SevenNet-0 (machine-learned potential) predicts that AuIn (space group R-3m) (remark: doubtful: it relaxed to a cell whose proportions differ from the given one's by over 8%) has a formation enthalpy of -0.15 eV atom⁻¹. In the lab, AuIn (phase not stated) shows a formation enthalpy of -10.8 kcal/mol, or -0.234 eV/atom (298.15 K).

DFT (PBE) predicts that TaNbN2 (space group P3m1) has a formation enthalpy of -0.76 eV atom⁻¹.